Calculated properties

Compound	Space group	Case	Method	Remark	Result
ScMn4Al8	I4/mmm	(110) surface, ending in half a plane of Mn over 2 Al	r2SCAN meta-GGA	-	sphere-integrated magnetic moment of the topmost manganese atoms 3.83 μB
LaRu₂RhB₂	Cmmm	(001) surface plane, top layer Ru₂Rh, then LaB₂ and, on the other side, top layer LaB₂, then Ru₂Rh	r2SCAN meta-GGA	-	average surface energy of the two slab faces 2.22 J/m2; isotropic part of the mean tensile surface stress -1.0 N/m
SrCu₂GeSe₄	Ama2	Co_{Cu}	r2SCAN with HSE06 band edges	further charges may be stable	emission linewidth at 300 K for electron capture by the +1 charge state 0.26 eV
AlN	-	Y_{Al}–V_{Al} pair	HSE06 hybrid DFT	Y_Al–v_Al can rearrange into a lower defect	total magnetisation (charge state -1) 2 μB; total magnetisation (charge state -2) 1 μB; total magnetisation (charge state -3) 0 μB